Calculated properties

hydroxylated (101) face of α-cristobalite SiO2 with 4.9 OH nm⁻² present as single silanols, band of the Si-O stretch of OH bonded to Si (mixed with the motion of the slab's own bonds; 2 modes per cell) at the reacting site after the step O-MoCl4* + SiH4 → O-MoHCl3* + SiH3Cl (earlier: MoCl5 binds at O-H and loses Cl as HCl), cell area 1.6 nm² by GGA-PBEsol (remark: the product may have lower forms) → mean length of the stretching bonds 1.631 Å